| formula | symmetry | case | method | result |
|---|---|---|---|---|
| ScBa2NbO6 | P4/mmm, tetragonal | +1.6% (001) biaxial strain, out-of-plane dimension fixed | MACE-MPA-0 (machine-learned potential) | energy relative to the unstrained structure 7.983 meV/atom; half-trace of the in-plane stress tensor (compression negative) 5.258 GPa |
| ReSTe | P-6m2 | at 4 GPa | r2SCAN+rVV10 | theoretical VBM–CBM gap 0.0 eV |